Calculated properties

According to r2SCAN+D3(BJ), I substituting for Se (next to 2 Al and 1 As) in AlAsSe3 (space group C2/m) (1 in 18) has a substitution energy of 0.74 eV.

At the HISS level, a neutral Si-on-Mo antisite (site 1 of 3) in MoSiC2 (space group P1) (24-atom cell) shows a density of states within about 0.4 eV of the Fermi level of 0.143 states/eV per atom.

According to PBEsol, a neutral N-on-C antisite defect (N_{C}) in HfTi₄C₂N₃ (space group C2/m) (supercell of 30 atoms) has a density of states within about 0.4 eV of the Fermi level of 0.340 states/eV per atom.

When bulk Ti (P63/mmc) is measured, the band gap is 0 eV (a metal, no gap). According to HSE06, hcp titanium(10-11) (t_film = 15.4 Å) has a theoretical band gap of 0.00 eV.

According to HSE12, Rb9BaCu2Sb4 (space group P1) (middle pair) (remark: doubtful: it includes the strain energy of another functional's geometry) has an interaction energy of the pair (negative for attraction) of -0.934 eV.

According to r2SCAN+rVV10, a 2D slab of TaSnPtS₆ (space group Cm) (2L) has a mean distance to the nearest neighbour of 2.429 Å, a height between the outermost atoms of 8.608 Å and a mean spacing of the layers of 5.731 Å.

At the r2SCAN level, dittmarite-type KH₂MnPO₅ (remark: not the ground state; doubtful) shows a hole mass (harmonic mean over directions) of 2.354 m_e.

At the BLYP level, a neutral La vacancy (V_{La}) in La₂RuN₃ (space group Immm) (supercell of 30 atoms) shows a density of states within about 0.4 eV of the Fermi level of 0.693 states/eV per atom.